monoclinic Nb2O4(SeO3) (Cc, monoclinic), spin polarization neglected / r2SCAN+rVV10 / D_calc 5.02 g/cm^3 / E_coh per atom 5.85 eV/atom
cubic Cu2MgO4 (Fd-3m, cubic) / r2SCAN+U / D_calc 5.01 g/cm^3